Simulation summary

DFT (r2SCAN) predicts that rhombohedral Mg2PbN (No. 166) has a volumetric mass density of 6.03 g/cm^3, a ΔE vs. competing phases of 88 meV per atom, a cohesive energy of 3.28 eV per atom and a total density of states (TDOS) at EF of 0.30 per eV per atom.

hybrid DFT (HSE06) predicts that tetragonal Na2CuSbSe4 (No. 121) has a computed Eg (direct) of 1.32 eV, a computed band gap including spin-orbit coupling of 1.22 eV, a volumetric mass density of 3.98 g/cm^3 and a ΔE vs. competing phases of 73 meV per atom.